bare β-Si3N4(0001), surface Si atom (bonded to 3 N, and to S of the adsorbate; 0.3 Å below the adsorbate-free surface's top heavy atom) beside reacted EtSH (split into C2H5S (on N and Si) and H (on Si)), coverage 0.67 per nm² / PBEsol ΔSCF on r2SCAN+rVV10 geometries (remark: its lab check passed, but had no case like this; the surface is metastable, as it has a lower form; other products may be lower) / Si 2p3/2 BE (vs. E$_{vac}$ of the adsorbate-free surface, one-point calibration to experiment) 106.82 eV / XPS chemical shift of Si 2p3/2 from the substrate component 0.09 eV
clean Si(100)-p(2×2) with buckled dimers, surface Si atom (bonded to 3 Si, and to Ta of the adsorbate; 0.4 Å below the adsorbate-free surface's top heavy atom) beside intact adsorbed TaCl5, coverage 0.85 per nm² / r2SCAN ΔSCF on r2SCAN+rVV10 geometries (remark: its lab check passed, but had no case like this; partly dissociated, with a bond stretched by over 18%; at best metastable, as a reacted form is lower) / Si 2p3/2 BE (vs. E$_{vac}$ of the adsorbate-free surface, one-point calibration to experiment) 104.06 eV / XPS chemical shift of Si 2p3/2 from the substrate component -0.19 eV / initial-state component of the Si 2p3/2 binding energy shift with respect to the substrate line -0.19 eV / final-state term of ΔE$_B$(Si 2p3/2) relative to the substrate peak 0.00 eV
clean (010) face of orthorhombic NiSi (Pnma, shortest axis b), surface Si atom (bonded to H, 4 Ni and Si; 0.1 Å above the adsorbate-free surface's top heavy atom) beside reacted SiH4 (split into SiH3 (on Ni and Si) and H (on Si)), coverage 0.89 per nm² / r2SCAN ΔSCF on r2SCAN+rVV10 geometries (remark: its lab check passed, but had no case like this; the thin slab distorts; the surface is metastable, as it has a lower form; other products may be lower) / Si 2p3/2 BE (vs. E$_F$, one-point calibration to experiment) 99.17 eV / XPS chemical shift of Si 2p3/2 from the substrate component -0.40 eV / initial-state component of the Si 2p3/2 binding energy shift with respect to the substrate line -0.49 eV / final-state term of ΔE$_B$(Si 2p3/2) relative to the substrate peak 0.09 eV
α-cristobalite SiO2(101) with 2.4 OSiMe3 and 2.4 OH per nm², surface Si atom (bonded to O and 2 C, and to O of the adsorbate; 1.4 Å below the adsorbate-free surface's top heavy atom) beside reacted acetic acid (turned into C3H7O2 (with CH3 from the slab, on Si)), coverage 0.61 per nm² / r2SCAN ΔSCF on r2SCAN+rVV10 geometries (remark: its lab check passed, but had no case like this; one of several forms of this termination; other products may be lower) / Si 2p3/2 BE (vs. E$_{vac}$ of the adsorbate-free surface, one-point calibration to experiment) 106.52 eV / XPS chemical shift of Si 2p3/2 from the substrate component -1.32 eV / initial-state component of the Si 2p3/2 binding energy shift with respect to the substrate line -1.14 eV / final-state term of ΔE$_B$(Si 2p3/2) relative to the substrate peak -0.18 eV
O(2×1)/Mo(110) with threefold-hollow adsorption at θ_O = 0.5, Si atom (bonded to 4 F, and to O of the surface) of intact adsorbed SiF4, coverage 0.89 per nm² / r2SCAN ΔSCF on r2SCAN+rVV10 geometries (remark: its lab check passed, but had no case like this; partly dissociated, with a bond stretched by over 18%; at best metastable, as a reacted form is lower) / Si 2p3/2 BE (vs. E$_F$, one-point calibration to experiment) 103.41 eV
uncovered (111) face of CoSi$_2$ with a terminal silicon–cobalt–silicon trilayer, surface Si atom (bonded to 2 Co and 2 Si, and to C of the adsorbate; level with the adsorbate-free surface's top heavy atom; one of 2 alike) beside intact adsorbed CF, coverage 0.91 per nm² / RPBE ΔSCF on r2SCAN+rVV10 geometries (remark: its lab check passed, but had no case like this; at best metastable, as a reacted form is lower; a bond of the surface opens) / Si 2p3/2 BE (vs. E$_F$, one-point calibration to experiment) 99.10 eV / XPS chemical shift of Si 2p3/2 from the substrate component -0.40 eV
gaseous (diethylamino)trimethylsilane (SiMe3(NEt2)), Si atom (bonded to N and 3 C), isolated molecule / RPBE ΔSCF on r2SCAN+rVV10 geometries / Si 2p3/2 ionization potential (IP, relative to vacuum, aligned to one experimental line) 105.68 eV / silicon 2p3/2 core-electron binding energy shift (ΔCEBE) from Si bonded to 4 H in gaseous SiH$_4$ -1.42 eV
clean cubic TaN(100) in a distorted geometry, Si atom (in C3H9Si; bonded to 3 C, and to N of the surface) of reacted SiHMe3 (split into C3H9Si (on N) and H (on Ta)), coverage 0.65 per nm² / RPBE ΔSCF on r2SCAN+rVV10 geometries (remark: its lab check passed, but had no case like this; the thin slab distorts; the surface is metastable, as it has a lower form; the slab is probably too thin, so it may be 0.4 eV off; other products may be lower) / Si 2p3/2 BE (vs. E$_F$, one-point calibration to experiment) 101.31 eV
clean Ru(0001) surface, Si atom (in SiH; bonded to H, and to 3 Ru of the surface) of reacted SiH4 (split into SiH (on Ru) and 3 × H (on Ru)), coverage 0.99 per nm² / PBEsol ΔSCF on r2SCAN+rVV10 geometries (remark: its lab check passed, but had no case like this; other products may be lower) / Si 2p3/2 BE (vs. E$_F$, one-point calibration to experiment) 99.32 eV
bare Co(0001), Si atom (in C3H7ClSi; bonded to C and Cl, and to 2 Co of the surface) of reacted Si(nPr)Cl3 (split into C3H7ClSi (on Co) and 2 × Cl (on Co)), coverage 1.19 per nm² / r2SCAN ΔSCF on r2SCAN+rVV10 geometries (remark: its lab check passed, but had no case like this; other products may be lower) / Si 2p3/2 BE (vs. E$_F$, one-point calibration to experiment) 99.73 eV
pristine monoclinic HfO$_2$(-111), Si atom (in C3H9Si; bonded to 3 C, and to O of the surface) of reacted SiMe3(NHSiMe3) (split into C3H9Si (on O) and C3H10NSi (on Hf)), coverage 0.76 per nm² / PBEsol ΔSCF on r2SCAN+rVV10 geometries (remark: its lab check passed, but had no case like this; other products may be lower) / Si 2p3/2 BE (vs. E$_{vac}$ of the adsorbate-free surface, one-point calibration to experiment) 106.10 eV
pristine am-InGaZnO$_4$ surface, Si atom (bonded to 3 H and N; Si-N 1.74 Å) of intact adsorbed trisilylamine, coverage 0.86 per nm² / HSE06 ΔSCF on r2SCAN+rVV10 geometries (remark: its lab check passed, but had no case like this; one small patch, and a learned potential made the glass; at best metastable, as a reacted form is lower) / Si 2p3/2 BE (vs. E$_{vac}$ of the adsorbate-free surface, one-point calibration to experiment) 107.08 eV